Simulation summary

With r2SCAN meta-GGA, we obtain for monoclinic K$_2$Na$_3$AuO$_4$ (space group C2/m, monoclinic) a 44 component of the elastic stiffness tensor in Voigt notation of 16.2 GPa, a 55 component of the elastic stiffness tensor in Voigt notation of 35.7 GPa, a 66 component of the elastic stiffness tensor in Voigt notation of 6.4 GPa, a 15 component of the elastic stiffness tensor in Voigt notation of -12.3 GPa, a 25 component of the elastic stiffness tensor in Voigt notation of -2.4 GPa and a 35 component of the elastic stiffness tensor in Voigt notation of 15.2 GPa.